First-principles data

DFT (PBEsol) gives Ag1 Au1 Hg2 I2 Te2 (Pmc2_1, No. 26) a mean distance from Au to its 5 nearest neighbours of 2.869 Å.